Computed values

the Ni + Se system (two neutral atoms in free space) (lowest-energy electronic solution found, vs. two non-interacting atoms) was studied in scalar-relativistic PBE0 (remark: not checked against measurements), where its interaction energy (0.25 Å apart) equals 9756.2 eV, its interaction energy (0.3 Å apart) equals 6424.9 eV, its interaction energy (0.35 Å apart) equals 4282.1 eV, its interaction energy (0.4 Å apart) equals 2909.3 eV, its interaction energy (0.45 Å apart) equals 2055.9 eV and its interaction energy (0.5 Å apart) equals 1502.9 eV.
the aqueous conversion of [Ti(C6H5O3)(OH)3(H2O)] (distorted octahedral, singlet, ligand bound by 1 carbonyl O and 1 phenolic O) to [Ti(C6H5O3)(OH)3] (trigonal bipyramidal, singlet, ligand bound by 1 carbonyl O and 1 phenolic O) (balanced by liquid water; ligand, in any protonation state: maltolate) was studied in ωB97M-V/SMD//B3LYP-D4 with no outer waters (remark: not checked against measurements), where its standard Gibbs energy change at 25 °C equals -0.6 kJ/mol.
A Hf atom (in a molecule with no bond to the surface; bonded to O and 11 C) of intact adsorbed Hf(MeCp)2Me(OMe) on α-cristobalite SiO₂(101) slab with single (Q3) silanols at a coverage of 4.9 nm⁻² (0.61 nm⁻² coverage) was studied in PBEsol ΔSCF on r2SCAN+rVV10 geometries (remark: its lab check passed, but had no case like this; its calibration, in a metal, may not carry over; less sure for a transition metal in a compound), where its core-level Hf 4f7/2 binding energy (from the vacuum level of the adsorbate-free surface, calibrated to one measured line) equals 20.93 eV.
Within DFT-r2SCAN, an O atom (bonded to 3 In; 2.83 Å from the defect) at an O vacancy holding one H (charge -1; as H on metal; the missing O was bonded to 3 In; nearest metals In at 2.1 Å, In at 2.4 Å, In at 2.5 Å, In at 3.2 Å and In at 3.6 Å) in a-In₂O₃ (remark: not checked against measurements; a learned potential made the glass; it may ionize in a larger cell; metals trap two of the electrons, and in HSE06 such forms are almost never as stable as charge +1; includes a lasting rearrangement of the glass; without the cell's charged background, about 0.2 eV higher per unit of positive charge; with the core hole its sign may differ) is found to have an initial-state O 1s binding-energy shift (relative to its element's mean in the defect-free film) of -0.37 eV and an initial-state O 1s binding-energy shift (relative to the same atom without the defect) of 0.12 eV.
A C atom (bonded to H, 2 C and Mg; one of 3 alike) of intact adsorbed MgCp2 on Si-terminated bare CoSi₂(111) surface (outermost trilayer Si-Co-Si) (0.91 nm⁻² coverage) was studied in r2SCAN ΔSCF on r2SCAN+rVV10 geometries (remark: not checked against measurements; partly dissociated, with a bond stretched by over 18%), where its core-level C 1s binding-energy shift (relative to C bonded to H, 2 C and Mg in gaseous MgCp2, after adding the adsorbate-free surface's work function) equals -0.11 eV, its initial-state part of the C 1s shift (relative to C bonded to H, 2 C and Mg in gaseous MgCp2, after adding the adsorbate-free surface's work function) equals 2.08 eV and its final-state (screening) part of the C 1s shift (relative to C bonded to H, 2 C and Mg in gaseous MgCp2, after adding the adsorbate-free surface's work function) equals -2.19 eV.
the reaction Ni(Cp)* → Ni(cyclo[CCHCHCHCH])* + H* on Al/Ni-terminated NiAl(110) precovered with 1.8 Ni(Cp) per nm² (surface cell area 1.64 nm²) was studied in harmonic transition-state theory on RPBE//rev-vdW-DF2, where its log10 of the forward rate constant in s⁻¹ (200 °C) equals -6.6, its log10 of the forward rate constant in s⁻¹ (300 °C) equals -3.2, its log10 of the forward rate constant in s⁻¹ (400 °C) equals -0.8 and its log10 of the backward rate constant in s⁻¹ (300 °C, per site at unit coverages) equals 6.3.
the gas-phase reaction TiCl3(Me-amd) → TiCl3 + Me-amd (Me-amd: N,N'-dimethylacetamidinato) was studied in CCSD(T)//PBE0-D3(BJ) (remark: not checked against measurements; the program warned about an electronic state), where its bond dissociation enthalpy at 298 K equals 380.1 kJ/mol.
the intermediate in the aqueous oxidation of the Si-Si bond of Si(SiH3)F2-SiH3 (a cluster model of silicon) by H2O2 with HCl (3 further explicit waters, etchant at 1 mol/L, its parts already together, multistep oxidation; at this point: adduct) was studied in B3LYP-D4/C-PCM, where its Si-Si distance (bond to the leaving group) equals 2.363 Å, its Si-O distance (new bond) equals 1.879 Å and its angle between the new bond and the bond to the leaving group equals 87 degrees.
Within a collision-limit estimate on PBE0-D3(BJ), the gas-phase reaction PH2(hmds) → PH2 + hmds (hmds: bis(trimethylsilyl)amido) (remark: not checked against measurements) is found to have a log10 of an upper bound on the high-pressure rate constant in s⁻¹ (200 °C) of -16.0, a log10 of an upper bound on the high-pressure rate constant in s⁻¹ (300 °C) of -9.8 and a log10 of an upper bound on the high-pressure rate constant in s⁻¹ (400 °C) of -5.5.
An O atom (in CO; bonded to C) of reacted W(CO)6 (split into C5O5W (on Ru) and CO (on Ru)) on Ru(0001)-p(2×2)-O (θ = 1/4, hcp sites) (0.99 nm⁻² coverage) was studied in RPBE ΔSCF on r2SCAN+rVV10 geometries (remark: its lab check passed, but had no case like this; other products may be lower), where its core-level O 1s binding energy (from the Fermi level, calibrated to one measured line) equals 531.62 eV.
Within r2SCAN with a full core hole, an O atom (of a hydroxyl; neighbours Zn at 2.00 Å (which has 4 O), Zn at 2.03 Å (4 O), Zn at 2.08 Å (6 O); H at 1.002 Å; 1.0 Å from the defect) at interstitial H (charge +1; as a hydroxyl; nearest metals Zn at 2.4 Å, Zn at 2.4 Å, Zn at 2.5 Å, Zn at 2.7 Å and Zn at 2.8 Å) in amorphous In-Ga-Zn-O (In:Ga:Zn = 1:1:4) (convolved with a 1 eV broadening function, energies calibrated on the observed peak of ZnO) (remark: not checked against measurements; a learned potential made the glass) is found to have a peak cross-section of the O K-edge absorption (1st of 2 peaks) of 1.72 Mb and a peak cross-section of the O K-edge absorption (2nd of 2 peaks) of 0.39 Mb.
the oxidation of the Ge–Ge bond in the Ge model cluster Ge(OH)₃-GeH₃ by aqueous H₂O₂ (3 additional explicit water molecules, 1 M etchant, stepwise oxidation) was studied in ωB97M-V/SMD//B3LYP-D4 (remark: this method missed its lab check; in ωB97M-V/SMD it lies below a neighboring minimum, so is no barrier from that side), where its Gibbs energy of the first transition state relative to the separated reactants (Ge-O forms and 2 H transfers, 25 °C) equals 78.2 kJ/mol.